At the r²SCAN level, the point defect V_Hf in ferroelectric orthorhombic hafnium oxide (N↑ − N↓ equivalent to 0 μB at q = -2 and 1 μB at q = -3, higher-lying local minimum at q = -2) (remark: a lower electronic state was found; one charge is never the lowest (negative U); from an extrapolated curve; such values missed their lab check) shows an energy released on relaxing charge state -3 from the equilibrium geometry of charge state -2 to its own of 3.80 eV and a Huang–Rhys factor on the q = -3 potential energy surface, starting from the q = -2 structure of 130.